Calculations on Si3GeN4O2 (P1, no. 1) with r²SCAN yield a Ge2N2O–Si2N2O mixing energy (Cmc21 endmembers as reference) of 2.144 meV per atom.